{"compound": "HfSnO4", "space_group": "I-4m2, No. 119", "system": "Sc replacing Hf, sublattice concentration 1/5", "method": "DD-r2SCANH", "theoretical electronic gap between occupied and empty levels [eV]": 0.000, "total spin moment m_s of the cell [μB]": 1, "maximum atom-resolved spin moment [μB]": 0.294}
{"compound": "Ba2AgSi", "space_group": "R3m", "system": "(11-20) surface, 9.1 Å film", "method": "GGA-PBEsol", "D(E) averaged from about 0.2 eV below to about 0.2 eV above E_F [states/eV per atom]": 0.783}